Simulation summary

1. RbNaSe [P4/nmm]: DFT-HSE06 theoretical widest gap near the Fermi level 2.921 eV, theoretical gap between filled and empty levels 2.921 eV
2. SnPd5(100) slab [C2/m], t_film = 8.3 Å: DFT-PBEsol work function 4.8 eV
3. AlWO4 [C2/m]: DFT-HSE06 theoretical widest gap near the Fermi level 2.363 eV, theoretical gap between filled and empty levels 2.363 eV
4. Be2Si2NAs3 [C2]: GW (G0W0 from r2SCAN) median energy of the optical transitions 5.434 eV